When the reaction Rh(EtCp)(chd)* + O* → Rh(cyclo[CH2CHCHCHCHCH])(EtCp)* + OH* on Rh(211) precovered with 7.9 O per nm² (1.78 nm² cell, chd: 1,3-cyclohexadiene) is calculated with RPBE//rev-vdW-DF2 (remark: the surface itself rearranges; the layer rearranges into a higher form than its reference, and a lower one may exist; the barrier may be too low, as DFT didn't follow the whole path; the clean surface's cell may differ in width), the energy of the transition state less that on the clean surface, both relative to the gas is 2.33 eV.
When the reaction Ru(C6H6)(chd)* + O* → Ru(chd)* + cyclo[CH(O)CHCHCHCHCH]* on Ru(0001) precovered with 5.0 O per nm² (1.59 nm² cell, chd: 1,3-cyclohexadiene) is calculated with rev-vdW-DF2 (remark: this method missed its lab check on clean surfaces' barriers; the clean surface's value is doubtful; only an estimate, as no saddle converged; the clean surface's cell may differ in width), the energy of the transition state less that on the clean surface, both relative to the gas is 0.68 eV.
We ran rev-vdW-DF2 on the reaction Ir(C2H4)2(Cp)* → Ir(C2H4)2* + (Cp)* on Ir(211) precovered with 7.7 CO per nm² (in-plane cell area 1.82 nm²) (remark: this method missed its lab check on clean surfaces' barriers; the barrier may be too high, as the path starts above the reactants' lowest state; the clean surface was searched harder than the layer; DFT didn't follow the whole path; it binds differently on the clean surface) and found that its energy of the transition state less that on the clean surface, both relative to the gas is 5.52 eV.
We ran optB88-vdW//rev-vdW-DF2 on the reaction MoCp(CO)2(NO)* + O* → Mo(cyclo[CCHCHCHCH])(CO)2(NO)* + OH* on Mo(110) precovered with 11.4 O per nm² (1.75 nm² cell) (remark: the same calculation in rev-vdW-DF2 missed its lab check on clean surfaces' barriers; the layer has a lower arrangement that the search missed; the layer rearranges into a higher form than its reference, and a lower one may exist; the clean surface's cell may differ in width) and found that its energy of the transition state less that on the clean surface, both relative to the gas is 3.38 eV.
We ran optB88-vdW//rev-vdW-DF2 on adsorbed SiH2Cl2 → adsorbed SiHCl2 + adsorbed H on Co/Si-terminated CoSi(100) bearing 3.2 Me-amd ligands per nm² (1.56 nm² cell, Me-amd: N,N'-dimethylacetamidinate) (remark: the same calculation in rev-vdW-DF2 missed its lab check on clean surfaces' barriers; the layer has a lower arrangement that the search missed; only an estimate, as no saddle converged; it binds differently on the clean surface; the clean surface's cell may differ in width) and found that its energy of the transition state less that on the clean surface, both relative to the gas is 0.80 eV.